Relaxed structures from a DFT study of an adlayer of Cp on Si/Ti-terminated Ti5Si3(0001)

They can include metastable forms and reference structures, such as a clean host or a free molecule. Learned potentials proposed many of the starting structures, and made any amorphous part.

A slab (C5H5Si36Ti54, net moment 2.5 μB), relaxed in rev-vdW-DF2 with the first 48 atoms held:
100
Lattice="12.894 0 0 -6.447 11.1665 0 0 0 27.5" pbc="T T F"
Si 6.447 0.807 6
Si 2.525 1.458 6
Si 10.369 1.458 6
Ti 0 1.858 6
Ti 4.838 2.793 6
Ti 8.056 2.793 6
Si 0 4.529 6
Si 3.922 5.18 6
Si 8.972 5.18 6
Ti 6.447 5.58 6
Ti -1.609 6.515 6
Ti 1.609 6.515 6
Si 6.447 8.251 6
Si -2.525 8.902 6
Si 2.525 8.902 6
Ti 0 9.303 6
Ti -4.838 10.237 6
Ti 4.838 10.237 6
Ti 4.298 0 7.276
Ti 8.596 0 7.276
Ti -2.149 3.722 7.276
Ti 2.149 3.722 7.276
Ti -4.298 7.444 7.276
Ti 4.298 7.444 7.276
Ti 1.609 0.929 8.552
Ti 11.285 0.929 8.552
Ti 6.447 1.864 8.552
Si 3.922 2.264 8.552
Si 8.972 2.264 8.552
Si 0 2.915 8.552
Ti 4.838 4.651 8.552
Ti 8.056 4.651 8.552
Ti 0 5.586 8.552
Si -2.525 5.987 8.552
Si 2.525 5.987 8.552
Si 6.447 6.637 8.552
Ti -1.609 8.373 8.552
Ti 1.609 8.373 8.552
Ti 6.447 9.308 8.552
Si -3.922 9.709 8.552
Si 3.922 9.709 8.552
Si 0 10.36 8.552
Ti 4.298 0 9.829
Ti 8.596 0 9.829
Ti -2.149 3.722 9.829
Ti 2.149 3.722 9.829
Ti -4.298 7.444 9.829
Ti 4.298 7.444 9.829
Ti 1.558 6.535 11.032
Ti -0.008 9.248 11.032
Si 6.449 0.744 11.142
Si 2.551 1.473 11.078
Si 10.357 1.481 11.077
Ti 0.007 1.827 11.083
Ti 4.864 2.809 11.07
Ti 8.03 2.802 11.092
Si -0.004 4.494 11.082
Si 3.868 5.214 11.142
Si 9 5.196 11.101
Ti 6.441 5.552 11.093
Ti -1.591 6.526 11.059
Si 6.461 8.229 11.077
Si -2.558 8.917 11.083
Ti -4.863 10.26 11.082
Ti 4.866 10.254 11.087
Si 2.551 8.917 11.208
Ti 8.682 0.055 12.531
Ti -2.132 3.721 12.545
Ti 2.122 3.684 12.531
Ti -4.291 7.459 12.545
Ti 4.388 7.492 12.532
Ti -2.195 11.163 12.532
Ti 0.048 5.632 13.443
Si 2.628 5.967 13.422
Ti -1.544 8.394 13.441
Si 0.036 10.459 13.421
Ti 1.627 0.939 13.467
Ti 11.275 0.946 13.47
Ti 6.45 1.94 13.457
Ti 4.903 4.616 13.458
Ti 8.093 4.672 13.49
Ti 6.457 9.292 13.47
Si -2.469 6.019 13.639
Si 3.949 2.28 13.683
Si 8.952 2.31 13.72
Si 0 2.889 13.705
Si 6.476 6.597 13.721
Si -3.944 9.721 13.703
Si 3.961 9.732 13.692
Ti 1.536 8.33 13.867
C 0.625 6.988 15.539
C -0.079 8.245 15.543
H 0.113 6.008 15.616
H -1.181 8.325 15.621
C 1.974 7.249 15.962
C 0.85 9.256 15.967
H 2.745 6.501 16.123
H 0.619 10.305 16.129
C 2.099 8.636 16.203
H 3.007 9.143 16.523

A slab (C5H5Si36Ti54, net moment 1.6 μB), relaxed in rev-vdW-DF2 with the first 48 atoms held:
100
Lattice="12.894 0 0 -6.447 11.1665 0 0 0 27.5" pbc="T T F"
Si 6.447 0.807 6
Si 2.525 1.458 6
Si 10.369 1.458 6
Ti 0 1.858 6
Ti 4.838 2.793 6
Ti 8.056 2.793 6
Si 0 4.529 6
Si 3.922 5.18 6
Si 8.972 5.18 6
Ti 6.447 5.58 6
Ti -1.609 6.515 6
Ti 1.609 6.515 6
Si 6.447 8.251 6
Si -2.525 8.902 6
Si 2.525 8.902 6
Ti 0 9.303 6
Ti -4.838 10.237 6
Ti 4.838 10.237 6
Ti 4.298 0 7.276
Ti 8.596 0 7.276
Ti -2.149 3.722 7.276
Ti 2.149 3.722 7.276
Ti -4.298 7.444 7.276
Ti 4.298 7.444 7.276
Ti 1.609 0.929 8.552
Ti 11.285 0.929 8.552
Ti 6.447 1.864 8.552
Si 3.922 2.264 8.552
Si 8.972 2.264 8.552
Si 0 2.915 8.552
Ti 4.838 4.651 8.552
Ti 8.056 4.651 8.552
Ti 0 5.586 8.552
Si -2.525 5.987 8.552
Si 2.525 5.987 8.552
Si 6.447 6.637 8.552
Ti -1.609 8.373 8.552
Ti 1.609 8.373 8.552
Ti 6.447 9.308 8.552
Si -3.922 9.709 8.552
Si 3.922 9.709 8.552
Si 0 10.36 8.552
Ti 4.298 0 9.829
Ti 8.596 0 9.829
Ti -2.149 3.722 9.829
Ti 2.149 3.722 9.829
Ti -4.298 7.444 9.829
Ti 4.298 7.444 9.829
Ti 4.872 2.813 11.035
Ti 8.021 2.817 11.031
Ti 6.451 5.538 11.031
Si 6.446 0.77 11.143
Si 2.566 1.482 11.125
Si 10.321 1.483 11.124
Ti -0.008 1.834 11.086
Si -0.005 4.506 11.071
Si 3.89 5.197 11.143
Si 9.001 5.196 11.108
Ti -1.583 6.53 11.083
Ti 1.575 6.533 11.08
Si 6.445 8.197 11.125
Si -2.547 8.91 11.071
Si 2.547 8.915 11.08
Ti -0.002 9.264 11.08
Ti -4.863 10.243 11.086
Ti 4.867 10.254 11.09
Ti -2.118 3.756 12.531
Ti 2.086 3.752 12.527
Ti -4.253 7.455 12.531
Ti 4.25 7.464 12.536
Ti -2.155 11.097 12.527
Ti 2.142 11.115 12.536
Ti 1.55 0.894 13.444
Ti 11.287 0.919 13.482
Si 3.849 2.222 13.485
Si 8.999 2.248 13.515
Ti 7.967 4.6 13.479
Ti -0.008 5.567 13.464
Si 6.446 6.669 13.515
Ti -1.63 8.376 13.464
Ti 1.623 8.381 13.474
Ti 6.44 9.315 13.482
Ti 6.439 1.919 13.592
Ti 4.882 4.617 13.592
Si -0.015 2.87 13.72
Si -2.512 5.994 13.693
Si 2.493 6 13.677
Si -3.969 9.719 13.72
Si 3.953 9.727 13.714
Si -0.005 10.326 13.676
C 6.615 3.82 15.403
H 7.558 4.364 15.638
C 6.508 2.405 15.792
C 5.336 4.434 15.792
H 7.344 1.736 16.002
C 5.151 2.139 16.023
C 4.428 3.391 16.023
H 5.174 5.492 16.002
H 4.724 1.174 16.291
H 3.378 3.502 16.291

A slab (C5H5Si36Ti54, net moment 1.2 μB), relaxed in rev-vdW-DF2 with the first 48 atoms held:
100
Lattice="12.894 0 0 -6.447 11.1665 0 0 0 27.5" pbc="T T F"
Si 6.447 0.807 6
Si 2.525 1.458 6
Si 10.369 1.458 6
Ti 0 1.858 6
Ti 4.838 2.793 6
Ti 8.056 2.793 6
Si 0 4.529 6
Si 3.922 5.18 6
Si 8.972 5.18 6
Ti 6.447 5.58 6
Ti -1.609 6.515 6
Ti 1.609 6.515 6
Si 6.447 8.251 6
Si -2.525 8.902 6
Si 2.525 8.902 6
Ti 0 9.303 6
Ti -4.838 10.237 6
Ti 4.838 10.237 6
Ti 4.298 0 7.276
Ti 8.596 0 7.276
Ti -2.149 3.722 7.276
Ti 2.149 3.722 7.276
Ti -4.298 7.444 7.276
Ti 4.298 7.444 7.276
Ti 1.609 0.929 8.552
Ti 11.285 0.929 8.552
Ti 6.447 1.864 8.552
Si 3.922 2.264 8.552
Si 8.972 2.264 8.552
Si 0 2.915 8.552
Ti 4.838 4.651 8.552
Ti 8.056 4.651 8.552
Ti 0 5.586 8.552
Si -2.525 5.987 8.552
Si 2.525 5.987 8.552
Si 6.447 6.637 8.552
Ti -1.609 8.373 8.552
Ti 1.609 8.373 8.552
Ti 6.447 9.308 8.552
Si -3.922 9.709 8.552
Si 3.922 9.709 8.552
Si 0 10.36 8.552
Ti 4.298 0 9.829
Ti 8.596 0 9.829
Ti -2.149 3.722 9.829
Ti 2.149 3.722 9.829
Ti -4.298 7.444 9.829
Ti 4.298 7.444 9.829
Ti 4.87 2.813 11.009
Ti 8.024 2.813 11.008
Ti 6.447 5.538 11.018
Si 6.447 0.776 11.129
Si 2.572 1.487 11.143
Si 10.322 1.488 11.143
Ti 0 1.829 11.085
Si 0 4.512 11.063
Si 3.888 5.203 11.148
Si 9.004 5.202 11.147
Ti -1.577 6.536 11.074
Ti 1.575 6.537 11.073
Si 6.447 8.194 11.13
Si -2.543 8.912 11.065
Si 2.542 8.912 11.065
Ti 0 9.269 11.08
Ti -4.861 10.253 11.095
Ti 4.862 10.253 11.095
Ti -2.079 3.764 12.538
Ti 2.078 3.762 12.538
Ti -4.241 7.485 12.535
Ti 4.242 7.488 12.535
Ti -2.152 11.091 12.528
Ti 2.153 11.091 12.528
Si 3.851 2.219 13.435
Si 9.044 2.22 13.435
Ti 1.575 0.913 13.48
Ti 11.318 0.915 13.48
Ti 6.448 2.051 13.506
Ti 0.001 5.579 13.465
Si 6.447 6.684 13.457
Ti -1.615 8.394 13.463
Ti 1.615 8.394 13.463
Ti 6.447 9.33 13.476
Ti 4.871 4.585 13.63
Ti 8.023 4.585 13.63
Si 0 2.87 13.741
Si -2.499 6.009 13.676
Si 2.501 6.008 13.673
Si -3.965 9.735 13.745
Si 3.966 9.736 13.747
Si 0 10.359 13.679
C 5.712 3.157 15.526
C 7.186 3.157 15.525
C 5.277 4.519 15.811
C 7.62 4.52 15.81
H 5.147 2.3 15.904
H 7.751 2.302 15.903
C 6.448 5.327 15.908
H 4.293 4.794 16.196
H 8.603 4.796 16.195
H 6.448 6.375 16.205

A slab (C5H5Si36Ti54, net moment 2.5 μB), relaxed in rev-vdW-DF2 with the first 48 atoms held:
100
Lattice="12.894 0 0 -6.447 11.1665 0 0 0 27.5" pbc="T T F"
Si 6.447 0.807 6
Si 2.525 1.458 6
Si 10.369 1.458 6
Ti 0 1.858 6
Ti 4.838 2.793 6
Ti 8.056 2.793 6
Si 0 4.529 6
Si 3.922 5.18 6
Si 8.972 5.18 6
Ti 6.447 5.58 6
Ti -1.609 6.515 6
Ti 1.609 6.515 6
Si 6.447 8.251 6
Si -2.525 8.902 6
Si 2.525 8.902 6
Ti 0 9.303 6
Ti -4.838 10.237 6
Ti 4.838 10.237 6
Ti 4.298 0 7.276
Ti 8.596 0 7.276
Ti -2.149 3.722 7.276
Ti 2.149 3.722 7.276
Ti -4.298 7.444 7.276
Ti 4.298 7.444 7.276
Ti 1.609 0.929 8.552
Ti 11.285 0.929 8.552
Ti 6.447 1.864 8.552
Si 3.922 2.264 8.552
Si 8.972 2.264 8.552
Si 0 2.915 8.552
Ti 4.838 4.651 8.552
Ti 8.056 4.651 8.552
Ti 0 5.586 8.552
Si -2.525 5.987 8.552
Si 2.525 5.987 8.552
Si 6.447 6.637 8.552
Ti -1.609 8.373 8.552
Ti 1.609 8.373 8.552
Ti 6.447 9.308 8.552
Si -3.922 9.709 8.552
Si 3.922 9.709 8.552
Si 0 10.36 8.552
Ti 4.298 0 9.829
Ti 8.596 0 9.829
Ti -2.149 3.722 9.829
Ti 2.149 3.722 9.829
Ti -4.298 7.444 9.829
Ti 4.298 7.444 9.829
Ti 1.558 6.535 11.031
Ti -0.008 9.248 11.032
Si 6.448 0.743 11.142
Si 2.551 1.473 11.078
Si 10.357 1.481 11.077
Ti 0.007 1.827 11.083
Ti 4.864 2.809 11.07
Ti 8.029 2.802 11.092
Si -0.004 4.494 11.083
Si 3.868 5.213 11.142
Si 9.001 5.196 11.101
Ti 6.441 5.551 11.092
Ti -1.591 6.527 11.059
Si 6.461 8.229 11.078
Si -2.558 8.917 11.083
Ti -4.863 10.259 11.082
Ti 4.866 10.254 11.087
Si 2.551 8.917 11.208
Ti 8.682 0.054 12.531
Ti -2.131 3.72 12.545
Ti 2.123 3.683 12.531
Ti -4.29 7.458 12.546
Ti 4.389 7.492 12.532
Ti -2.195 11.163 12.532
Ti 0.051 5.633 13.443
Si 2.629 5.967 13.421
Ti -1.546 8.392 13.441
Si 0.035 10.459 13.422
Ti 1.628 0.939 13.467
Ti 11.276 0.946 13.469
Ti 6.45 1.939 13.458
Ti 4.904 4.616 13.458
Ti 8.093 4.672 13.49
Ti 6.457 9.291 13.47
Si -2.468 6.017 13.639
Si 3.95 2.28 13.684
Si 8.952 2.309 13.72
Si 0 2.89 13.705
Si 6.476 6.597 13.721
Si -3.944 9.72 13.703
Si 3.961 9.732 13.692
Ti 1.536 8.33 13.867
C 0.661 6.972 15.543
C -0.083 8.206 15.537
H 0.184 5.974 15.622
H -1.188 8.245 15.614
C 1.999 7.278 15.968
C 0.811 9.248 15.961
H 2.796 6.558 16.13
H 0.543 10.288 16.122
C 2.079 8.67 16.203
H 2.968 9.208 16.524

A slab (C10H10Si36Ti54, net moment 1.9 μB), relaxed in rev-vdW-DF2 with the first 48 atoms held:
110
Lattice="12.894 0 0 -6.447 11.1665 0 0 0 27.5" pbc="T T F"
Si 6.447 0.807 6
Si 2.525 1.458 6
Si 10.369 1.458 6
Ti 0 1.858 6
Ti 4.838 2.793 6
Ti 8.056 2.793 6
Si 0 4.529 6
Si 3.922 5.18 6
Si 8.972 5.18 6
Ti 6.447 5.58 6
Ti -1.609 6.515 6
Ti 1.609 6.515 6
Si 6.447 8.251 6
Si -2.525 8.902 6
Si 2.525 8.902 6
Ti 0 9.303 6
Ti -4.838 10.237 6
Ti 4.838 10.237 6
Ti 4.298 0 7.276
Ti 8.596 0 7.276
Ti -2.149 3.722 7.276
Ti 2.149 3.722 7.276
Ti -4.298 7.444 7.276
Ti 4.298 7.444 7.276
Ti 1.609 0.929 8.552
Ti 11.285 0.929 8.552
Ti 6.447 1.864 8.552
Si 3.922 2.264 8.552
Si 8.972 2.264 8.552
Si 0 2.915 8.552
Ti 4.838 4.651 8.552
Ti 8.056 4.651 8.552
Ti 0 5.586 8.552
Si -2.525 5.987 8.552
Si 2.525 5.987 8.552
Si 6.447 6.637 8.552
Ti -1.609 8.373 8.552
Ti 1.609 8.373 8.552
Ti 6.447 9.308 8.552
Si -3.922 9.709 8.552
Si 3.922 9.709 8.552
Si 0 10.36 8.552
Ti 4.298 0 9.829
Ti 8.596 0 9.829
Ti -2.149 3.722 9.829
Ti 2.149 3.722 9.829
Ti -4.298 7.444 9.829
Ti 4.298 7.444 9.829
Si 10.35 1.467 11.049
Ti -1.582 6.536 11.033
Ti 1.582 6.542 11.036
Ti 0.005 9.258 11.025
Ti -4.881 10.274 11.037
Ti 4.876 10.271 11.038
Si 6.446 0.757 11.109
Si 2.543 1.473 11.061
Ti -0.002 1.829 11.05
Ti 4.869 2.805 11.096
Ti 8.029 2.796 11.092
Si 3.88 5.19 11.113
Si 9.014 5.191 11.123
Ti 6.442 5.558 11.105
Si 6.442 8.242 11.138
Si -0.001 4.49 11.16
Si -2.585 8.929 11.195
Si 2.583 8.931 11.161
Ti 4.265 0.074 12.525
Ti 8.629 0.07 12.521
Ti 2.163 3.644 12.541
Ti 10.72 3.614 12.532
Ti 4.37 7.385 12.526
Ti 8.495 7.391 12.521
Ti 1.582 0.872 13.443
Ti 11.308 0.864 13.429
Si -3.85 9.63 13.44
Si 3.832 9.621 13.445
Ti 6.44 1.86 13.478
Ti 4.819 4.643 13.491
Ti 8.023 4.617 13.458
Si -2.587 5.919 13.473
Si 2.538 5.956 13.528
Ti 1.483 8.296 13.477
Si 0.001 10.387 13.511
Si -0.003 2.879 13.63
Ti -0.007 5.628 13.613
Ti -1.524 8.306 13.592
Si 3.951 2.28 13.77
Si 8.926 2.272 13.781
Si 6.435 6.567 13.788
Ti 6.445 9.415 13.906
C 0.15 7.528 15.411
C -5.754 10.906 15.545
H 11.515 0.618 15.607
H 1.279 0.68 15.604
H 1.089 8.084 15.635
C 5.699 10.874 15.552
C 0.061 6.114 15.813
C -1.134 8.131 15.804
H 0.907 5.457 16.02
H -1.304 9.191 15.998
C -5.295 9.621 15.995
C 5.3 9.57 16.002
C -1.29 5.838 16.071
C -2.024 7.077 16.065
H 4.278 9.238 16.163
H -4.257 9.343 16.154
H -1.705 4.868 16.339
H -3.076 7.172 16.331
C 6.468 8.812 16.252
H 6.489 7.778 16.588

A slab (C10H10Si36Ti54, net moment 2 μB), relaxed in rev-vdW-DF2 with the first 48 atoms held:
110
Lattice="12.894 0 0 -6.447 11.1665 0 0 0 27.5" pbc="T T F"
Si 6.447 0.807 6
Si 2.525 1.458 6
Si 10.369 1.458 6
Ti 0 1.858 6
Ti 4.838 2.793 6
Ti 8.056 2.793 6
Si 0 4.529 6
Si 3.922 5.18 6
Si 8.972 5.18 6
Ti 6.447 5.58 6
Ti -1.609 6.515 6
Ti 1.609 6.515 6
Si 6.447 8.251 6
Si -2.525 8.902 6
Si 2.525 8.902 6
Ti 0 9.303 6
Ti -4.838 10.237 6
Ti 4.838 10.237 6
Ti 4.298 0 7.276
Ti 8.596 0 7.276
Ti -2.149 3.722 7.276
Ti 2.149 3.722 7.276
Ti -4.298 7.444 7.276
Ti 4.298 7.444 7.276
Ti 1.609 0.929 8.552
Ti 11.285 0.929 8.552
Ti 6.447 1.864 8.552
Si 3.922 2.264 8.552
Si 8.972 2.264 8.552
Si 0 2.915 8.552
Ti 4.838 4.651 8.552
Ti 8.056 4.651 8.552
Ti 0 5.586 8.552
Si -2.525 5.987 8.552
Si 2.525 5.987 8.552
Si 6.447 6.637 8.552
Ti -1.609 8.373 8.552
Ti 1.609 8.373 8.552
Ti 6.447 9.308 8.552
Si -3.922 9.709 8.552
Si 3.922 9.709 8.552
Si 0 10.36 8.552
Ti 4.298 0 9.829
Ti 8.596 0 9.829
Ti -2.149 3.722 9.829
Ti 2.149 3.722 9.829
Ti -4.298 7.444 9.829
Ti 4.298 7.444 9.829
Ti -1.569 6.554 11.03
Ti 1.57 6.554 11.029
Ti -0.001 9.282 11.049
Ti -4.884 10.265 11.039
Ti 4.882 10.264 11.039
Si 6.447 0.782 11.084
Si 2.546 1.457 11.058
Si 10.348 1.457 11.057
Ti 0 1.834 11.057
Ti 4.859 2.809 11.098
Ti 8.035 2.809 11.098
Si 3.866 5.195 11.132
Si 9.027 5.195 11.132
Ti 6.447 5.553 11.089
Si -2.581 8.938 11.136
Si 2.579 8.937 11.137
Si 0 4.494 11.234
Si 6.447 8.23 11.165
Ti 4.308 0.053 12.534
Ti 8.587 0.053 12.534
Ti 2.174 3.584 12.537
Ti 10.722 3.585 12.537
Ti 4.344 7.394 12.521
Ti 8.55 7.394 12.522
Ti 1.584 0.858 13.44
Ti 11.312 0.856 13.436
Si -2.57 5.885 13.423
Si 2.571 5.885 13.422
Ti -1.538 8.268 13.442
Ti 1.538 8.263 13.442
Si -3.829 9.629 13.45
Si 3.829 9.628 13.45
Ti 6.448 1.812 13.488
Ti 4.879 4.619 13.467
Ti 8.016 4.619 13.467
Si 0 2.865 13.645
Si 0.001 10.292 13.641
Si 6.447 6.592 13.737
Si 3.973 2.263 13.781
Si 8.923 2.263 13.782
Ti 0.001 5.653 13.893
Ti 6.447 9.4 13.89
C -5.726 10.861 15.549
C 5.728 10.864 15.548
H 1.331 0.62 15.609
H 11.568 0.624 15.607
C -0.7 7.094 15.581
C 0.738 7.067 15.588
H -1.293 8.029 15.637
H 1.369 7.976 15.644
C -1.157 5.794 15.988
C 1.143 5.751 15.995
C -5.298 9.562 15.987
C 5.296 9.566 15.986
H 2.166 5.414 16.139
H -2.192 5.499 16.13
H -4.27 9.252 16.146
H 4.266 9.261 16.144
C -0.023 4.982 16.22
C 6.444 8.777 16.231
H -0.044 3.939 16.527
H 6.442 7.74 16.559

A slab (C10H10Si36Ti54, net moment 0.4 μB), relaxed in rev-vdW-DF2 with the first 48 atoms held:
110
Lattice="12.894 0 0 -6.447 11.1665 0 0 0 27.5" pbc="T T F"
Si 6.447 0.807 6
Si 2.525 1.458 6
Si 10.369 1.458 6
Ti 0 1.858 6
Ti 4.838 2.793 6
Ti 8.056 2.793 6
Si 0 4.529 6
Si 3.922 5.18 6
Si 8.972 5.18 6
Ti 6.447 5.58 6
Ti -1.609 6.515 6
Ti 1.609 6.515 6
Si 6.447 8.251 6
Si -2.525 8.902 6
Si 2.525 8.902 6
Ti 0 9.303 6
Ti -4.838 10.237 6
Ti 4.838 10.237 6
Ti 4.298 0 7.276
Ti 8.596 0 7.276
Ti -2.149 3.722 7.276
Ti 2.149 3.722 7.276
Ti -4.298 7.444 7.276
Ti 4.298 7.444 7.276
Ti 1.609 0.929 8.552
Ti 11.285 0.929 8.552
Ti 6.447 1.864 8.552
Si 3.922 2.264 8.552
Si 8.972 2.264 8.552
Si 0 2.915 8.552
Ti 4.838 4.651 8.552
Ti 8.056 4.651 8.552
Ti 0 5.586 8.552
Si -2.525 5.987 8.552
Si 2.525 5.987 8.552
Si 6.447 6.637 8.552
Ti -1.609 8.373 8.552
Ti 1.609 8.373 8.552
Ti 6.447 9.308 8.552
Si -3.922 9.709 8.552
Si 3.922 9.709 8.552
Si 0 10.36 8.552
Ti 4.298 0 9.829
Ti 8.596 0 9.829
Ti -2.149 3.722 9.829
Ti 2.149 3.722 9.829
Ti -4.298 7.444 9.829
Ti 4.298 7.444 9.829
Ti 0.006 1.817 11.034
Ti 4.876 2.813 11.036
Ti 8.011 2.815 11.033
Ti 6.445 5.542 11.04
Ti -4.862 10.267 11.033
Ti 4.861 10.261 11.03
Si 6.441 0.793 11.062
Si 2.575 1.488 11.148
Si -0.001 4.484 11.113
Si 3.906 5.185 11.1
Si 8.988 5.192 11.112
Ti -1.579 6.535 11.096
Ti 1.583 6.526 11.091
Si -2.563 8.926 11.107
Si 2.561 8.928 11.118
Ti -0.006 9.282 11.097
Si 10.316 1.489 11.184
Si 6.445 8.203 11.178
Ti 8.479 -0.001 12.516
Ti -2.169 3.793 12.529
Ti 2.172 3.791 12.525
Ti -4.251 7.41 12.525
Ti 4.238 7.381 12.515
Ti -2.067 11.159 12.52
Ti 1.515 0.884 13.493
Ti 6.442 1.96 13.456
Si 3.866 2.232 13.528
Si 9.015 2.24 13.516
Si 0.003 2.951 13.522
Ti -0.007 5.584 13.487
Si 6.444 6.719 13.507
Ti -1.617 8.38 13.485
Ti 1.56 8.356 13.453
Si -3.894 9.712 13.525
Si 3.836 9.682 13.466
Ti 11.351 0.893 13.603
Ti 4.867 4.629 13.589
Ti 8.024 4.636 13.598
Ti 6.434 9.42 13.589
Si -2.492 6.015 13.746
Si 2.475 6.008 13.759
Si -0.015 10.32 13.787
C 0.154 0.096 15.403
C 6.458 3.474 15.419
H 1.105 0.622 15.647
H 6.472 2.377 15.608
C 11.778 0.734 15.798
C 5.283 4.248 15.821
C 7.616 4.278 15.817
C 6.468 9.845 15.793
H 11.64 1.792 16.022
H 4.282 3.847 15.981
H 8.628 3.901 15.973
H 7.291 9.168 16.023
C 5.103 9.611 16.023
C 4.404 10.873 16.025
C 5.714 5.546 16.121
C 7.154 5.566 16.118
H 4.649 8.658 16.285
H 3.354 11 16.285
H 5.072 6.376 16.408
H 7.773 6.416 16.398

A slab (C10H10Si36Ti54, net moment 2 μB), relaxed in rev-vdW-DF2 with the first 48 atoms held:
110
Lattice="12.894 0 0 -6.447 11.1665 0 0 0 27.5" pbc="T T F"
Si 6.447 0.807 6
Si 2.525 1.458 6
Si 10.369 1.458 6
Ti 0 1.858 6
Ti 4.838 2.793 6
Ti 8.056 2.793 6
Si 0 4.529 6
Si 3.922 5.18 6
Si 8.972 5.18 6
Ti 6.447 5.58 6
Ti -1.609 6.515 6
Ti 1.609 6.515 6
Si 6.447 8.251 6
Si -2.525 8.902 6
Si 2.525 8.902 6
Ti 0 9.303 6
Ti -4.838 10.237 6
Ti 4.838 10.237 6
Ti 4.298 0 7.276
Ti 8.596 0 7.276
Ti -2.149 3.722 7.276
Ti 2.149 3.722 7.276
Ti -4.298 7.444 7.276
Ti 4.298 7.444 7.276
Ti 1.609 0.929 8.552
Ti 11.285 0.929 8.552
Ti 6.447 1.864 8.552
Si 3.922 2.264 8.552
Si 8.972 2.264 8.552
Si 0 2.915 8.552
Ti 4.838 4.651 8.552
Ti 8.056 4.651 8.552
Ti 0 5.586 8.552
Si -2.525 5.987 8.552
Si 2.525 5.987 8.552
Si 6.447 6.637 8.552
Ti -1.609 8.373 8.552
Ti 1.609 8.373 8.552
Ti 6.447 9.308 8.552
Si -3.922 9.709 8.552
Si 3.922 9.709 8.552
Si 0 10.36 8.552
Ti 4.298 0 9.829
Ti 8.596 0 9.829
Ti -2.149 3.722 9.829
Ti 2.149 3.722 9.829
Ti -4.298 7.444 9.829
Ti 4.298 7.444 9.829
Si 10.35 1.467 11.049
Ti -1.581 6.536 11.032
Ti 1.582 6.542 11.036
Ti 0.005 9.258 11.026
Ti -4.881 10.274 11.037
Ti 4.876 10.271 11.039
Si 6.446 0.757 11.109
Si 2.544 1.473 11.061
Ti -0.002 1.829 11.05
Ti 4.869 2.805 11.096
Ti 8.029 2.796 11.092
Si 3.88 5.19 11.113
Si 9.015 5.191 11.123
Ti 6.442 5.558 11.104
Si 6.442 8.242 11.138
Si -0.001 4.49 11.16
Si -2.584 8.929 11.195
Si 2.583 8.931 11.161
Ti 4.266 0.073 12.525
Ti 8.629 0.07 12.522
Ti 2.164 3.644 12.541
Ti 10.72 3.613 12.532
Ti 4.37 7.385 12.526
Ti 8.496 7.391 12.521
Ti 1.584 0.871 13.443
Ti 11.308 0.866 13.429
Si -3.85 9.629 13.44
Si 3.832 9.621 13.446
Ti 6.44 1.861 13.479
Ti 4.82 4.642 13.49
Ti 8.022 4.617 13.459
Si -2.587 5.918 13.472
Si 2.539 5.956 13.527
Ti 1.482 8.296 13.478
Si 0.001 10.387 13.512
Si -0.001 2.879 13.63
Ti -0.006 5.626 13.613
Ti -1.524 8.305 13.592
Si 3.951 2.28 13.77
Si 8.926 2.272 13.781
Si 6.435 6.568 13.787
Ti 6.444 9.415 13.906
C 0.149 7.527 15.414
C -5.731 10.889 15.549
C 5.722 10.892 15.547
H 1.325 0.648 15.61
H 11.561 0.652 15.602
H 1.086 8.088 15.636
C 0.067 6.113 15.813
C -1.139 8.123 15.805
H 0.916 5.459 16.019
H -1.314 9.183 15.999
C -5.305 9.593 15.999
C 5.29 9.598 15.998
C -1.283 5.829 16.069
C -2.023 7.064 16.064
H -4.275 9.29 16.161
H 4.26 9.292 16.156
H -1.694 4.857 16.336
H -3.076 7.152 16.328
C 6.438 8.812 16.252
H 6.432 7.778 16.588
